DFT results

At the MACE-MPA-0 (machine-learned potential) level, Mg₂Ti₂Ir₂InAl in No. 115 (-0.5% biaxial strain in the (001) plane) shows an energy relative to the unstrained cell of 0.229 meV/atom and a mean in-plane stress, positive in tension of -0.463 GPa.
At the SevenNet-l3i5 (machine-learned potential) level, Fe₃Al in No. 139 (-3% biaxial strain in the (001) plane) shows an energy relative to the unstrained cell of 4.335 meV/atom and a mean in-plane stress, positive in tension of -0.879 GPa.